unsupported (100) nanosheet comprising 6 cationic layers of orthorhombic Pbcn-HfO2, Miller indices referred to a 4.9 × 5.7 × 5.2 Å cell, 1 H2O adsorbed per 30 Å² surface cell on each side by one-shot HSE06 on r²SCAN+rVV10 orbitals and geometries (remark: not checked against measurements; sensitive to the arrangement of H; the k-mesh can miss a band edge) -> energy from the valence band maximum to the vacuum level (average of both surfaces) 7.92 eV, mean of the top- and bottom-surface EAs 1.89 eV, calculated band gap (counting any surface states) 6.04 eV
m-Hf0.5Zr0.5O2 (110) slab in vacuum (P21/c, 12 cation layers), alternating Hf/Zr atomic layers, clean surfaces by one-shot HSE06 on r²SCAN+rVV10 orbitals and geometries (remark: not checked against measurements; the k-mesh can miss a band edge) -> surface ionization potential on the side where the vacuum level lies higher 6.72 eV, ionization energy of the surface with the lower vacuum level 6.61 eV, electron affinity referenced to the higher of the slab's two vacuum levels 1.55 eV, electron affinity E_ea of the termination with the lower vacuum energy 1.44 eV, calculated band gap (counting any surface states) 5.16 eV